Task: estimate the optPBE-vdW result for Ca3Pd [Pnma, orthorhombic].
Answer: density of states within about 0.4 eV of the Fermi energy 0.684 states/eV per atom